r2SCAN run on c-Si, Au-Si pair (Au(Si)–Siᵢ), net spin 1 μB at charge 0 and 0 μB at charge -1, in a metastable form at charge 0 (remark: it has rearranged away from the named sites; one charge is never the lowest (negative U); one vibration describes it poorly; such values missed their lab check) finished: 1D effective phonon energy ħΩ, charge 0, 0/-1 CCD = 7 meV, dimensionless Huang–Rhys coupling constant S for the defect relaxing in charge state -1 from its charge 0 geometry = 33, 1D effective phonon energy ħΩ, charge -1, 0/-1 CCD = 11 meV
HSE06 run on ZB GaAs, As-vacancy pair (As(Ga)–V(Ga)), net spin 1 μB at charge 0 and 0 μB at charge -1 (remark: such values missed their lab check) finished: 1D effective phonon energy ħΩ, charge 0, 0/-1 CCD = 11 meV, lattice relaxation energy in charge state -1, starting from the relaxed structure of charge state 0 = 0.22 eV, dimensionless Huang–Rhys coupling constant S for the defect relaxing in charge state -1 from its charge 0 geometry = 16, 1D effective phonon energy ħΩ, charge -1, 0/-1 CCD = 14 meV, emission linewidth at 0 K for electron capture by the 0 charge state = 0.15 eV
HSE06 run on wurtzite GaN, B-Ca pair (B(Ga)–Ca(Ga)), net spin 2 μB at charge +1 and 1 μB at charge 0 (remark: the same atoms are lower as another defect; such values missed their lab check) finished: 1D effective phonon energy ħΩ, charge +1, +1/0 CCD = 30 meV, lattice relaxation energy in charge state 0, starting from the relaxed structure of charge state +1 = 0.63 eV, dimensionless Huang–Rhys coupling constant S for the defect relaxing in charge state 0 from its charge +1 geometry = 16, 1D effective phonon energy ħΩ, charge 0, +1/0 CCD = 35 meV, emission linewidth at 0 K for electron capture by the +1 charge state = 0.41 eV
DD-r2SCAN run on antiferrodistortive SrTiO₃, Al substituting for Ti (Al(Ti)), net spin 2 μB at charge +1 and 1 μB at charge 0 (remark: one charge is never the lowest (negative U); depends on the cell's size; may include a distortion of the host itself; such values missed their lab check) finished: 1D effective phonon energy ħΩ, charge +1, +1/0 CCD = 39 meV, lattice relaxation energy in charge state 0, starting from the relaxed structure of charge state +1 = 1.21 eV, dimensionless Huang–Rhys coupling constant S for the defect relaxing in charge state 0 from its charge +1 geometry = 25, 1D effective phonon energy ħΩ, charge 0, +1/0 CCD = 42 meV
r2SCAN run on HfO₂ (hafnium oxide) (space group Pca2₁, #29), Al substituting for Hf (Al(Hf)), net spin 1 μB at charge 0 and 0 μB at charge -1 (remark: the same atoms are lower as another defect; such values missed their lab check) finished: 1D effective phonon energy ħΩ, charge 0, 0/-1 CCD = 26 meV, lattice relaxation energy in charge state -1, starting from the relaxed structure of charge state 0 = 1.30 eV, dimensionless Huang–Rhys coupling constant S for the defect relaxing in charge state -1 from its charge 0 geometry = 34, 1D effective phonon energy ħΩ, charge -1, 0/-1 CCD = 33 meV, emission linewidth at 0 K for electron capture by the 0 charge state = 0.57 eV
DD-r2SCAN run on anatase TiO₂, Sn substituting for Ti (Sn(Ti)), net spin 1 μB at charge +1 and 0 μB at charge 0 (remark: such values missed their lab check) finished: 1D effective phonon energy ħΩ, charge +1, +1/0 CCD = 39 meV, lattice relaxation energy in charge state 0, starting from the relaxed structure of charge state +1 = 1.35 eV, dimensionless Huang–Rhys coupling constant S for the defect relaxing in charge state 0 from its charge +1 geometry = 29, 1D effective phonon energy ħΩ, charge 0, +1/0 CCD = 42 meV, emission linewidth at 0 K for electron capture by the +1 charge state = 0.61 eV